When TaW5N6 [C2/m] is calculated with DFT (LDA), the calculated band gap is 0.00 eV.
We ran DFT-PBEsol on a freestanding sheet of ordered Ta₂Se₀.₅Te₀.₅ (uniaxial strain of +2.25% in the sheet plane, transverse to the shortest primitive vector) (remark: doubtful) and found that its work function is 3.93 eV.
We ran Stillinger-Weber (force field) on Hg₂CdTe₃ [No. 156] and found that its bulk modulus is 42 GPa.
We ran PBE+D2 on ZnSiN₂ (zinc silicon nitride) [No. 160] (under biaxial strain of +1.6% in the (0001) plane) and found that its calculated smallest direct gap is 0.556 eV.
We ran DFT-r2SCAN on SnAg2Cu [Fm-3m] (at 12 GPa) (remark: doubtful) and found that its mean Fermi velocity is 13.13 10⁵ m/s.
We ran MACE-MPA-0 (machine-learned potential) on Pb₂RuNbO₆ [No. 127] and found that its shear modulus (Hill average) is 50.22 GPa, its Young's modulus (Hill average) is 136.1 GPa, its highest zone-centre vibration of the computed cell is 752.0 cm⁻¹, its energy relative to the I4/m order is 7.761 meV/atom, its Poisson's ratio (Hill average) is 0.355 and its longitudinal speed of sound in a polycrystal is 5.091 km/s.
When Sn₂SrCaHf₄O₁₂ [No. 139] is calculated with DFT-HSE06, the calculated smallest direct gap is 4.440 eV.
We ran PBE0@PBE on Ga4AlAs5 [Cm] (-2% uniaxial strain along [010]) and found that its calculated smallest direct gap is 1.780 eV. Measurements on Al0.2Ga0.8As (alloy, F-43m) find a band gap of 1.76 eV (film, low temperature, -400 mV bias, photocurrent onset).